Compound; Space group; Case; Theory; Remark; Result
cubic NbAlMg4O8; F-43m; -; TASK; -; harmonic mean of the directional hole effective masses 1.927 m0
tetragonal InAgCl4; I-4; -; DFT (LDA); doubtful; harmonic mean of the directional hole effective masses 1.248 m0
RbNaS; P-6m2; -; DFT-r2SCAN; doubtful; harmonic mean of the directional hole effective masses 0.959 m0
tetragonal AlNaI4; I-4; -; N12; doubtful; harmonic mean of the directional hole effective masses 4.746 m0
Sr2MgBN3; P4/mmm; -; PBEsol+SOC; -; harmonic mean of the directional hole effective masses 0.894 m0
tetragonal SrSe3; P-421m; -; DFT-r2SCAN; -; harmonic mean of the directional hole effective masses 1.231 m0
monoclinic Bi3Cs3Se5S; Cm; -; DFT-PBEsol; doubtful; harmonic mean of the directional hole effective masses 1.260 m0
Mg3Cd3S5Se; P3m1; -; DFT-r2SCAN; -; harmonic mean of the directional hole effective masses 0.608 m0
Ca2AlAsO6; Fm-3m; -; AM05; doubtful; harmonic mean of the directional hole effective masses 0.919 m0
Al4NP3; R3m; -; DFT-r2SCAN; -; harmonic mean of the directional hole effective masses 0.407 m0
orthorhombic CdCu2SiS2Se2; Fmm2; -; mBEEF; -; harmonic mean of the directional hole effective masses 0.541 m0
orthorhombic CaSrBa2Se4; Cmmm; -; SCAN+rVV10; -; "harmonic mean of the directional hole effective masses 0.474 m0; mixing energy relative to Ba3CaSe4 and Sr3CaSe4 in the Cmmm structure 35.33 meV/atom"
cubic NbScCa2O6; Fm-3m; -; DFT-r2SCAN; doubtful; harmonic mean of the directional hole effective masses 1.298 m0
tetragonal Ba2IBr3; P-4m2; -; r²SCAN+D3(BJ); doubtful; harmonic mean of the directional hole effective masses 0.966 m0
rhombohedral In2Y2BN5; R-3m; -; DFT-PBEsol; -; harmonic mean of the directional hole effective masses 0.646 m0
tetragonal Li2CsTeBr; I4mm; -; DFT-r2SCAN; -; harmonic mean of the directional hole effective masses 1.233 m0
Mg2HgZnTe2Se2; Pmm2; -; DFT-r2SCAN; doubtful; harmonic mean of the directional hole effective masses 0.344 m0
monoclinic Zn4Ca2S2TeSe3; C2; -; DFT-PBEsol; -; harmonic mean of the directional hole effective masses 0.958 m0
orthorhombic CaK2Te2; Ibam; -; DFT-PBEsol; -; "harmonic mean of the directional hole effective masses 1.415 m0; modulus of rigidity (Hill average) 5.30 GPa; Hill Young's modulus EH 14.21 GPa; isotropic Poisson ratio (VRH) 0.341; isotropic aggregate VP 2.721 km s⁻¹"
monoclinic ScHOSe; P21/m; -; TASK; doubtful; harmonic mean of the directional hole effective masses 0.690 m0
tetragonal GaMg2AgO4; I-42m; -; DFT-PBEsol; -; "harmonic mean of the directional hole effective masses 2.247 m0; modulus of rigidity (Hill average) 34.52 GPa; Hill Young's modulus EH 94.45 GPa; elastic constant C11 156.2 GPa; elastic constant C12 110.9 GPa"
cubic SnIrHfLi; F-43m; -; r²SCAN+D3(BJ); -; harmonic mean of the directional hole effective masses 0.618 m0
KNO3-III; -; under biaxial strain of +0.5% in the (10-10) plane; DFT-r2SCAN; -; "harmonic mean of the directional hole effective masses 3.499 m0; energy difference ΔE with respect to the unstrained lattice -0.076 meV/atom; average in-plane stress (σxx + σyy)/2 (tensile > 0) 0.146 GPa"
monoclinic Na3ScY2O6; C2/m; -; DFT-PBEsol; doubtful; harmonic mean of the directional hole effective masses 1.050 m0
rhombohedral ScInO3; R32; -; DFT (LDA); -; harmonic mean of the directional hole effective masses 1.409 m0
rhombohedral HfSc2BaO6; R3; -; DFT-r2SCAN; doubtful; harmonic mean of the directional hole effective masses 3.184 m0
tetragonal GaAlCs2F8; I4/mmm; -; AK13; doubtful; harmonic mean of the directional hole effective masses 3.100 m0
CsRb2Br3; P-3m1; -; DFT (LDA); -; "harmonic mean of the directional hole effective masses 1.129 m0; modulus of rigidity (Hill average) 7.56 GPa; Hill Young's modulus EH 19.97 GPa; elastic constant C11 28.81 GPa; elastic constant C12 10.54 GPa"
SrAl2S4; I422; -; SG4; doubtful; harmonic mean of the directional hole effective masses 1.344 m0
rhombohedral SnSrF6; R-3; -; DFT-PBEsol; doubtful; harmonic mean of the directional hole effective masses 7.188 m0
rhombohedral TiP2S6; R3; -; MN15-L; -; harmonic mean of the directional hole effective masses 1.299 m0
CdHg2ZnTe3S; Cm; -; DFT-HSE06; -; "harmonic mean of the directional hole effective masses 0.155 m0; mixing energy relative to CdHg2ZnTe4 and CdHg2ZnS4 in the Cm structure 28.52 meV/atom"